Computed values

Task: estimate the HSE06, on the structure from r2SCAN result for RbGdZnO3 in Cmcm.
Answer: electronic permittivity 3.18

Task: estimate the phonons at Γ and the response to a field (r2SCAN+rVV10) result for Rb5AuI4 in I4/mmm (temperature: 300, bands: hse06, carriers: holes, doping: 19).
Answer: static permittivity, as AMSET was given it 5.0 and polar phonon's effective energy 12 meV

Q: What does r2SCAN give for Sr2Zn6Si3 in P-62m?
A: The shear modulus is 49 GPa and the Young's modulus is 119 GPa.

Q: What does r2SCAN give for ErFe4Al8 in I4/mmm?
A: The volume is 14 Å³ per atom.

Task: estimate the phonons alone in r2SCAN, at 300 K result for In3Se2 in R-3m.
Answer: mean free path of electrons at 300 K in r2SCAN, with any correction for spin-orbit coupling 7.3 nm and phonon-limited resistivity at 300 K 42.52 μΩ cm

Q: What does AMSET without the carriers' screening of phonons (r2SCAN's bands fitted to HSE06's, with spin-orbit coupling) give for Ag2MgSiTe4 in I-42m?
A: The share of polar phonons in the pure crystal's scattering of electrons at 600 K is 92 %, the ratio of the best axis's peak power factor with electrons at 600 K by AMSET to the worst axis's at that doping is 2.6, the peak power factor with electrons at 600 K by AMSET along the best axis is 9.2 μW/(cm K²), the conductivity with 10¹⁹ electrons per cm³ at 600 K by AMSET is 136 S/cm and the mobility with 10¹⁹ electrons per cm³ at 600 K by AMSET is 85 cm²/(V s).

Task: estimate the r2SCAN's bands fitted to HSE06's (without spin-orbit coupling) result for Mg2ZnO3 in Immm (temperature: 300, bands: hse06, carriers: electrons, doping: 19).
Answer: band gap of the bands used, in HSE06 4.77 eV

Q: What does r2SCAN+rVV10 give for Ba7In3O2 in I4/mmm?
A: The calculated band gap is 0.0 eV.